DFT results

| Compound | Symmetry | System | Method | Remark | Result |
|---|---|---|---|---|---|
| a single Ni adatom on W(110) | - | - | RPBE | the same calculation in r2SCAN+rVV10 missed its lab check on metal adatoms | adsorption energy from the free atom (negative if bound) -4.354 eV |
| Rh(110) with one Rh atom 5.2 Å below the surface replaced by Ni | - | - | rev-vdW-DF2 | this method missed its lab check on pure metals | substitution energy (Ni taken from ferromagnetic solid Ni, Rh returned to solid Rh) 0.15 eV |
| the reaction SiH2I2* → SiHI2* + H* on Ni-terminated δ-Ni2Si(100) (axes b < a < c) | - | - | optB88-vdW//rev-vdW-DF2 | the same calculation in rev-vdW-DF2 missed its lab check; an adsorbate has partly split; it probably has a faster way to split | activation barrier from the adsorbed reactant 0.24 eV |
| Si–Si oxidation by HO2⁻(aq) in silicon modeled as the Si(SiH3)F2-SiH3 cluster | - | reactants plus 3 explicit H2O, etchant conc. 1 M, multistep oxidative route | r2SCAN-D4/SMD//B3LYP-D4 | this method missed its lab check | Gibbs energy of the reactant complex relative to the separated reactants (25 °C) 20.9 kJ/mol; Gibbs energy of the first intermediate relative to the separated reactants (adduct, 25 °C) 6.5 kJ/mol; Gibbs energy of the second transition state relative to the separated reactants (Si-O forms and Si-O breaks, 25 °C) 12.0 kJ/mol; Gibbs energy of the second intermediate relative to the separated reactants (with the bond whole, 25 °C) 7.4 kJ/mol; Gibbs energy of the third transition state relative to the separated reactants (Si-O forms and Si-O breaks, 25 °C) 17.4 kJ/mol; Gibbs energy of the third intermediate relative to the separated reactants (adduct, 25 °C) -48.7 kJ/mol |
| B1 LaBi | - | cell and coordinates from the r²SCAN meta-GGA | r2SCAN + SOC + Boltzmann transport with a constant mean free path | not checked against measurements; without dispersion, so weakly bound layers or chains may lie too far apart | transverse orbital magnetoresistance Δρ/ρ (averaged over three axes, with field times mean free path at 100 T nm) 2.3 %; transverse orbital magnetoresistance Δρ/ρ (averaged over three axes, with field times mean free path at 1000 T nm) 110 %; longitudinal orbital magnetoresistance Δρ/ρ (averaged over three axes, with field times mean free path at 100 T nm) 0.086 %; longitudinal orbital magnetoresistance Δρ/ρ (averaged over three axes, with field times mean free path at 1000 T nm) 1.5 % |
| reaction Ta(NH3)Cp(CO)2* → TaCp(CO)2* + NH3* on N-terminated ε-TaN(10-11) | - | - | harmonic transition-state theory on r2SCAN+rVV10//rev-vdW-DF2 | the same calculation in rev-vdW-DF2 missed its lab check on barriers; the barrier may be far too high, as the path may not begin at the reactant's lowest pose; only an estimate, as no saddle converged | log10 of the backward rate constant in s⁻¹ (300 °C, per site at unit coverages) 3.1 |
| the transition state of the gas-phase protolysis WCl5 + (CH3)2NNH2 → W(CH3N(CH3)NH)Cl4 + HCl | - | doublet path | ωB97X-D3(BJ) | - | W-Cl distance (breaking bond) 2.68 Å; W-Cl Mayer bond order (breaking bond) 0.48; H-N distance (breaking bond) 1.38 Å; H-N Mayer bond order (breaking bond) 0.26; W-N distance (forming bond) 2.10 Å; W-N Mayer bond order (forming bond) 1.28 |
| C11b-WSi2 (114)[1-10] STGB with interstitial C | - | one segregated atom for every 0.82 nm² of boundary | DFT (r2SCAN) | not checked against measurements | Rice-Wang change in the work of separation per solute atom (negative if embrittling) (solute at its most stable site on either fracture surface) -1.53 eV; change in the work of separation per area (solute at its most stable site on either fracture surface) -0.30 J/m²; free-surface segregation energy from an interstitial site in bulk WSi2 (negative if bound) (solute at its most stable site on either fracture surface) -4.56 eV |
| C at the coincidence interface of Ir(111) with N-terminated TiN(111) | - | one solute atom per 1.02 nm², matched at 16:13 surface cells, rotated by 13.9°, TiN strained by 0.8% and 0.8% | DFT (r2SCAN) | not checked against measurements; an idealized interface, with no sites tried inside the TiN | free-surface segregation energy from an interstitial site in bulk Ir (negative if bound) (solute on the TiN fracture surface) -1.65 eV |
| bare monoclinic HfO2(-111) | - | ligand transfer O* + BF3 → O-BF2* + F*, which hands F to a top Hf atom (originally bonded to 6 O), 1.31 nm² cell | HSE06-D3(BJ)//r2SCAN+rVV10 | not checked against measurements; a higher saddle may lie on the way; the saddle covers only a later part of the step; the saddle covers only part of the step | reverse barrier 0.03 eV |
| the gas-phase dissociative electron attachment e⁻ + SiH2(OMe) → SiH(OMe) + H⁻ | - | - | B2GP-PLYP-D3(BJ)//ωB97X-D3(BJ) | not checked against measurements | thermochemical threshold energy at 0 K 1.80 eV |
| the reaction NiCp2* + H* → Ni(Cp)* + CpH* on Si-terminated NiSi2(111) | - | - | harmonic transition-state theory on rev-vdW-DF2 | this method missed its lab check on barriers; the path may rise further; only an estimate, as no saddle converged | log10 of the forward rate constant in s⁻¹ (200 °C, per site at unit coverages) 6.6; log10 of the forward rate constant in s⁻¹ (300 °C, per site at unit coverages) 7.9; log10 of the forward rate constant in s⁻¹ (400 °C, per site at unit coverages) 8.7; log10 of the backward rate constant in s⁻¹ (300 °C, per site at unit coverages) -10.0 |
| F_O defect in amorphous InGaZnO4 | - | O position with an original first shell of Ga at 1.81 Å, Zn at 2.00 Å and In at 2.10 Å, E_C − E_F = 0, w.r.t. ½F2 and ½O2 | HSE06 (relaxed in HSE06) | a learned potential made the glass; not checked against measurements; one site in one model; includes a lasting rearrangement of the glass | formation energy (charge -1) 0.76 eV |
| diamond cubic Si | Fd-3m | interstitial C next to interstitial H, net spin 0 μB at charge +1 and 1 μB at charge 0 | DFT (r2SCAN) | such values missed their lab check | relaxation energy (charge +1, from the geometry of charge 0) 0.17 eV; Huang Rhys factor (charge +1, from the geometry of charge 0) 8.2; effective phonon energy (charge +1, along the +1/0 configuration coordinate) 20 meV; relaxation energy (charge 0, from the geometry of charge +1) 0.08 eV; Huang Rhys factor (charge 0, from the geometry of charge +1) 3.9; effective phonon energy (charge 0, along the +1/0 configuration coordinate) 20 meV |
| gaseous PH2(OMe) | - | name: methoxyphosphine | CCSD(T)//ωB97X-D3(BJ) | not checked against measurements | vertical ionization energy 10.06 eV; adiabatic ionization energy 8.91 eV |
| wurtzite GaN co-doped with Mg (16.7% of cation sites) and Ti (16.7% of cation sites) | - | (0001) film, in-plane biaxial strain 0%, a single quasi-random Ga32Mg8Ti8N48 configuration | r2SCAN+rVV10 | - | volume per cation site 23.37 Å³; c/a ratio 1.603; mean internal parameter u 0.3807; mean in-plane stress (positive if tensile) 0.0 GPa |